Calculated properties

The reaction OH* + Hacac → acac* + H2O (Hacac = acetylacetone (enol)) on model SiOCH: methylated a-SiO<sub>2</sub>, 2.8 Si-CH<sub>3</sub> nm⁻², 1.4 OH nm⁻² (1.45 nm² cell) was studied in rev-vdW-DF2//r2SCAN+rVV10 (remark: r2SCAN+rVV10 missed its lab check on barriers; a higher saddle may lie on the way; a lower path may exist; one patch of a glass that a learned potential made; the slab may have a lower form), where its ΔE‡ (from the adsorbed state) equals 1.35 eV and its E<sub>TS</sub> relative to the separated reactants equals 0.56 eV.
The reaction Si-O + H2 → Si-H + H-O of one molecule with one Si-O bond in fluorosilicate glass (SiOF) with 7% F (modelled as Si36F8O68) (at the bond with the lowest transition state found) was studied in r2SCAN on r2SCAN+rVV10 geometries (remark: barely checked against measurements; the glass is a bond-switching model; probably about 0.2 eV too low, to judge by coupled cluster on molecules), where its ΔE‡ relative to the molecule's lowest minimum beside the bond equals 2.25 eV.
Within HSE06-D3(BJ)//r2SCAN+rVV10, the etch step (*Si)3Si(CH3) + H2O(g) + H2O(g) → (*Si)3Si(OH) + CH4(g) + H2O(g) (H2O replacing CH3, with a second H2O as the proton's relay) on CH<sub>3</sub>/Si(111) at 1 ML coverage (one CH<sub>3</sub> on every topmost Si) (1.15 nm² cell) (remark: r2SCAN+rVV10 missed its lab check on barriers) is found to have an intrinsic activation barrier (referenced to the adsorbed reactants) of 3.44 eV, a TS energy relative to isolated reactants of 2.99 eV and an activation energy of the reverse reaction starting from the adsorbed products of 4.17 eV.
The reaction Ru(CO)3(tmm·H)* + H2 → Ru(CO)2(tmm·H)(H2)* + CO on β-Si3N4(0001) with 6.0 OH and 6.0 NH per nm², carrying the product of O-H* + Ru(tmm)(CO)3 → O-Ru(CO)3(tmm·H)* (1.50 nm² cell) was studied in optB88-vdW//r2SCAN+rVV10 (remark: not checked against measurements; a lower path may exist; the ligand could probably leave far faster unaided; the slab has a lower form), where its ΔE‡ (from the adsorbed state) equals 1.10 eV and its E<sub>TS</sub> relative to the separated reactants equals 0.99 eV.